Calculated properties

[PET-OMat-S (machine-learned potential)] Pt₄AuCu in P4/mmm, No. 123: E_form = 0.0 eV atom⁻¹
[r2SCAN+rVV10] ilmenite-type sodium manganese trichloride(0001) slab, 12.3-Å-thick slab: ionization energy = 7.1 eV